Computed values

crystal & space group & system & theory & remark & result \\
\hline
hafnium nitride (HfN) & Fm-3m, cubic & ruthenium on a hafnium site at a coherent twin boundary on (111) passing through the cation plane & r2SCAN & - & Bader charge of Ru (on the site nearest the fault plane) -0.12 e \\
hydroxylated hexagonal La2O3(0001), with 10.0 OH per nm² & - & band of the bend of OH bonded to three La (the highest in wavenumber of 3 such; one mode per cell) at the reacting site after the step O-HfCl3* + H2O → O-HfCl2(OH)* + HCl (earlier: HfCl4 binds at O-H and loses Cl as HCl), 1.2 nm² cell & rev-vdW-DF2 & not checked against measurements; one of several forms of this termination; the product may have lower forms & infrared intensity (per cell, field normal to the surface) 0.3 km/mol \\
the aqueous oxidation of the Si-Si bond of Si(SiH3)(OH)2-SiH3 (a cluster model of silicon) by H2O2 & - & 4 further explicit waters, etchant at 1 mol/L, multistep oxidation & ωB97M-V/C-PCM//B3LYP-D4 & this method missed its lab check; in ωB97M-V/SMD it lies below a neighboring minimum, so is no barrier from that side & Gibbs energy of the first transition state relative to the separated reactants (Si-O forms and H transfer, 25 °C) 71.1 kJ/mol \\
amorphous Ga-Zn oxide (Ga:Zn = 5:1) & - & Ga atom (bonded to 4 O; 3.88 Å from the defect) at an O vacancy (charge +2; the missing O was bonded to 3 Ga; nearest metals Ga at 2.2 Å, Ga at 2.4 Å, Ga at 2.5 Å, Ga at 2.5 Å and Ga at 2.8 Å) & LAK on r2SCAN geometries & such values missed their lab check; a learned potential made the glass; includes a lasting rearrangement of the glass & quadrupole coupling C_Q of ⁷¹Ga -24.5 MHz \\
adsorbate-free Ru (0001) facet & - & intact adsorbed Mo(NtBu)2(NMe2)2, at a coverage of 0.63/nm² & r2SCAN on r2SCAN+rVV10 geometries & partly dissociated, with a bond stretched by over 18% & work function with the adsorbate 3.48 eV \\
amorphous Ga-Zn oxide (Ga:Zn = 1:5) & - & O atom (bonded to 1 Ga and 2 Zn; 3.01 Å from the defect) at interstitial H (charge -1; as H on metal; nearest metals Zn at 1.7 Å, Ga at 1.8 Å, Zn at 2.2 Å, Zn at 3.0 Å and Zn at 3.1 Å) & r2SCAN & not checked against measurements; a learned potential made the glass; usually not the lowest form at this charge; without the cell's charged background, about 0.2 eV higher per unit of positive charge; with the core hole its sign may differ & initial-state O 1s binding-energy shift (relative to its element's mean in the defect-free film) -0.43 eV; initial-state O 1s binding-energy shift (relative to the same atom without the defect) 0.13 eV \\
cubic yttrium oxide & - & complex formed by a N-for-O substitution and a F-for-O substitution (N_O–F_O), in the q = 0 charge state & r2SCAN & - & Bader charge of O (one atom 5.3 Å from the defect's centre) -1.46 e; Bader charge of O (one atom 5.5 Å from the defect's centre) -1.46 e \\
a shorted capacitor of polar (Pca21) HfO2 (001) between N-ended WN(0001) electrodes & - & 8 cation planes thick, NiAs-type WN strained to fit the film, abrupt single-domain model, polarization counted from cubic fluorite & LDA on r2SCAN+rVV10 geometries & the same calculation in HSE06 missed its lab check; the electrode is strained by up to 6.7%; an electrode reconstructed & electron barrier (interface that the polarization points away from) 1.42 eV; hole barrier (interface that the polarization points toward) 0.07 eV \\
amorphous In-Ga-Zn-O (In:Ga:Zn = 3:1:1) & - & In atom (bonded to 6 O; to 5 O without the defect; 2.45 Å from the defect) at interstitial H (charge -1; as a hydroxyl; nearest metals Zn at 2.3 Å, In at 2.4 Å, In at 2.5 Å, In at 3.0 Å and In at 3.2 Å) & r2SCAN & not checked against measurements; a learned potential made the glass; it may ionize in a larger cell; metals trap two of the electrons, and in HSE06 such forms are almost never as stable as charge +1; without the cell's charged background, about 0.2 eV higher per unit of positive charge; with the core hole its sign may differ & initial-state In 1s binding-energy shift (relative to its element's mean in the defect-free film) -0.30 eV; initial-state In 1s binding-energy shift (relative to the same atom without the defect) -0.24 eV \\
rhodium silicide (RhSi) & Pnma, orthorhombic & vacancy-assisted Ge migration, at a Si lattice site with a paired Si vacancy, cell axes ordered b < a < c & optB86b-vdW on r2SCAN geometries & the same calculation in r2SCAN missed its lab check & activation energy of diffusion at a fixed vacancy concentration 0.94 eV \\
diffusion of the pair of substitutional Ti and a vacancy on Al sites in bulk L12 Al3Sc & - & - & PBEsol & not checked against measurements; not relaxed in its magnetic state & migration barrier 1.09 eV \\
bilayer of WSiGeN4 (N-Ge-N-W-N-Si-N from the bottom) on MoSi2N4 in AbBcBbA CbBaBbC stacking & - & stacking written from the bottom layer up, anion sites capitalized, lattice mismatch fully accommodated by strain & r2SCAN+rVV10 & not checked against measurements & valence band maximum relative to the vacuum above (at Γ) -4.833 eV; share of the valence band maximum on layer 1 from the bottom 96 %; share of the valence band maximum on layer 2 from the bottom 4 %; conduction band minimum relative to the vacuum above (at K) -3.143 eV; share of the conduction band minimum on layer 1 from the bottom 100 %; share of the conduction band minimum on layer 2 from the bottom 0.00 % \\
gas-phase conversion of PtCl2(CO)2 to PtBrCl(CO)2 via protonolysis by HBr with release of HCl & - & - & PW6B95-D3(BJ)//ωB97X-D3(BJ) & the same calculation in ωB97M-V missed its lab check on transition metals' reaction enthalpies & reaction enthalpy at 298 K -21.6 kJ/mol \\
near-interface Si dangling bond with three C back-bonds at Al2O3/4H-SiC(0001) & - & 0.8 Å into the 4H-SiC from interface 1, the Si face, (0001), of 4H-SiC against Al2O3, total charge 0, reaction: Si• + NH3 → Si-NH2 + H & r2SCAN+rVV10 & one path at one site in one model; an end point may not be fully relaxed; not checked against measurements & energy of the final state relative to the neutral dangling bond alone and NH3 in the gas -0.70 eV \\
Mo(110)-(2×1)-O surface, 0.5 ML O in threefold hollows & - & band of the antisymmetric deformation of CH3 bonded to Si (mixed with the antisymmetric deformation of CH3 bonded to N; umbrella of CH3 bonded to N; 7 modes per cell) at the reacting site after the step SiMe3(NMe2) → SiMe3* + NMe2*, 1.1 nm² surface cell & PBEsol & such values missed their lab check in r2SCAN+rVV10; the product may have lower forms & harmonic wavenumber (intensity-weighted mean) 1381 cm-1 \\
SiH3Cl* → SiH3* + Cl* on the Si-terminated tetragonal MoSi2(112) surface with 9.7 CO/nm² preadsorbed & - & supercell area of 1.24 nm² & r2SCAN+rVV10//rev-vdW-DF2 & the same calculation in rev-vdW-DF2 missed its lab check on clean surfaces' barriers; the layer has a lower arrangement that the search missed; the surface itself rearranges; counts from the reactant's rearranged layer; the top may be too high, as its layer is in a higher form than the reactant's; may include a further rebuilding of the surface; only an estimate, as no saddle converged & energy of the transition state relative to the gas-phase reactant 1.66 eV \\